[TASK on r²SCAN geometries] In_Zn-doped MgZnO2 (Pmc21) at 12.5% site fraction, 2.6×10²¹ In/cm³, ordered alloy, periodic array of neutral dopants, at the undoped r2SCAN lattice, no spin-orbit coupling (remark: the same calculation in HSE06 missed its lab check; the mass is rough, as the band is strongly mixed): optical effective mass of the electrons = 0.629 m_e, unscreened plasma energy = 2.41 eV
[LAK on r²SCAN geometries] wurtzite CdS (P63mc) with In on 6.25% of the Cd sites (1.2×10²¹ cm⁻³), periodic array of neutral dopants, at the undoped r2SCAN+rVV10 lattice, no spin-orbit coupling (remark: the same calculation in HSE06 missed its lab check; the mass is rough, as the band is strongly mixed): optical effective mass of the electrons = 0.541 m_e, unscreened plasma energy = 1.78 eV